DFT results

crystal  symmetry  case  functional  remark  result  measured
francium niobium bromide Fr2NbBr6  Fm-3m, #225  -  DFT (PBEsol)  -  ΔH_f -1.5 eV/atom  -
NbMnCoGa intermetallic  F-43m, #216  (110)-oriented surface, 6.2 Å thick film  DFT (PBEsol)  -  net spin moment 0.5 μB/atom  -
tetragonal rutile SnO2  -  substitutional Ge impurity at the O site (GeO), with 25% germanium  DFT (r2SCAN)  -  spectral reflectance at 589 nm 32.05 %; extinction coefficient at 589 nm 1.616; refractive index at 193 nm 1.607; extinction coefficient at 193 nm 1.100  -
Zr5Sn3P  P63/mcm  Sb substituting for Sn, 1 in 12  r²SCAN+rVV10  -  DOS near E_F (about ±0.4 eV) 0.457 states/eV per atom  -
Hf3Ir3GaGe2  P-62m  (10-10) surface, 5.6 Å film  DFT (r2SCAN)  -  calculated E_gap 0.0 eV  -
Zn7Al intermetallic  I4/mmm, #139  (100)-oriented surface, 3.9 Å thick film  hybrid DFT (HSE06)  -  calculated E_gap 0.0 eV  -
CoPd intermetallic  R-3m, #166  -  hybrid DFT (HSE06)  doubtful: the cells may be in different spin or electronic states, so their differences needn't come from the stated change  net spin moment 1.1 μB/atom  CoPd (Fm-3m): saturation moment per atom = 1.16 μB (extrapolated to 0 K and infinite field, magnetic induction)
Nb2CuZn3 intermetallic  P63/mmc, #194  (10-10)-oriented surface, 4.3 Å thick film  hybrid DFT (HSE06)  doubtful  workfunction 4.1 eV  -
Zn6S4SeTe  Cm, #8  neutral S vacancy (VS) (site 3 of 4), 36-atom cell, chemical potentials of the pure elements  DFT (r2SCAN)  -  formation energy E_f 3.9 eV  -
LaScSn6 intermetallic  P4/mmm, #123  neutral antisite Sc on the Sn sublattice (ScSn) (next to 4 Sc and 8 Sn), 32-atom cell, chemical potentials of the pure elements  r²SCAN+D3(BJ)+SOC  doubtful: it includes the strain energy of another functional's geometry  formation energy E_f -1.5 eV  -
CaBi  P63/mmc  (10-10) surface, 16.8 Å film  hybrid DFT (HSE06)  doubtful  workfunction 2.9 eV  -
calcium platinum germanide CaPtGe  P-62m, #189  (10-10)-oriented surface, 6.1 Å thick film  DFT (r2SCAN)  -  DOS near E_F (about ±0.2 eV) 0.419 states/eV per atom  -
CrNb5CN5  Pm, #6  substitutional Sb impurity at the Nb site (SbNb) (site 5 of 5), 1-in-10 replacement  DFT (r2SCAN)  not the ground state  substitution energy E_sub 6.0 eV  -
BiMnAsO5  P-1, #2  substitutional Al impurity at the Mn site (AlMn), 1-in-4 replacement  DFT (PBEsol)  doubtful: the moment doesn't fit the electron count, so bands are partly filled on this k-mesh  total spin moment per cell 4.667 μ_B; highest spin magnetic moment among all atomic sites 4.180 μ_B  -
K2H2AlOF5  Cmcm, #63  -  HISS  -  calculated maximum gap around the Fermi energy 9.209 eV; calculated gap between the highest occupied and lowest unoccupied levels 9.209 eV  -
Be2SnSiP4  I-4  In substituting for Si, 1 in 5  AM05  doubtful: it includes the strain energy of another functional's geometry  substitution energy E_sub 1.2 eV  -
Mg2SnGe3O6  Cm  -  DFT (PBEsol)  -  median photon energy of the optical transitions 5.011 eV  -
AlCaSiH (11-20) surface  P3m1, #156  10.3 Å thick film  HSE12  -  calculated direct band gap 1.583 eV  -
4H-ZnS  -  substitutional Sn impurity at the Zn site (SnZn) (site 2 of 2), 1-in-16 replacement  vdW-DF3-opt1  doubtful: it includes the strain energy of another functional's geometry  substitution energy E_sub 2.3 eV  -
HgCd5S4Te2  P1, #1  neutral S vacancy (VS) (site 4 of 4), 24-atom cell, chemical potentials of the pure elements  DFT (PBEsol)  -  formation energy E_f 1.5 eV  -
Hf2CoAl8 intermetallic  P4/mmm, #123  neutral Al vacancy (VAl) (site 3 of 3), calculated in a cell of 33 atoms  DFT (PBEsol)  -  DOS near E_F (about ±0.4 eV) 0.375 states/eV per atom  -
ZnCd3SeTe3  Pm, #6  -  DFT (PBEsol)  -  unit-cell parameter a 6.276 Å; b 4.442 Å; unit-cell parameter c 8.888 Å  -
Mn4RhCo3 intermetallic  I4/mmm, #139  (100)-oriented surface, 6.1 Å thick film  hybrid DFT (HSE06)  -  net spin moment 2.8 μB/atom  -
EuHg3  -  (0001) film, about 8 Å thick  DFT (PBEsol)  not the ground state  net spin moment 1.8 μB/atom  -
Sc4AsTe3  Cmmm, #65  substitutional Al impurity at the As site (AlAs), 1-in-4 replacement  hybrid DFT (HSE06)  -  substitution energy E_sub 2.7 eV  -
InGa4Bi  P6/mmm  (11-20) surface, 11.8 Å film  DFT (r2SCAN)  -  calculated E_gap 0.0 eV  -
tantalum boride Ta3B4  Immm, #71  -  optPBE-vdW  -  DOS near E_F (about ±0.4 eV) 0.275 states/eV per atom  -
wolframite-type TaScO4  P2/c, #13  substitutional Al impurity at the Sc site (AlSc), 1-in-4 replacement  DFT (PBEsol)  -  calculated maximum gap around the Fermi energy 3.926 eV; calculated gap between the highest occupied and lowest unoccupied levels 3.926 eV  -
CaSr3N2H2  R-3m, #166  -  DFT (r2SCAN)  -  compression modulus 49 GPa  -
Ta2Nb4C3  Cm  neutral Nb vacancy (site 1 of 4), 27-atom cell  PBEsol+DMFT  -  maximum long-time d-shell magnetic moment in the paramagnetic phase 0.095 μ_B; largest instantaneous d-shell moment m_inst 1.686 μ_B  -
K3OBr  P4/mbm  (100) surface, 14.5 Å film  hybrid DFT (HSE06)  -  ionisation energy 2.2 eV  -
Nb4O5  P42/nmc  -  SG4  -  DOS near E_F (about ±0.4 eV) 0.320 states/eV per atom  -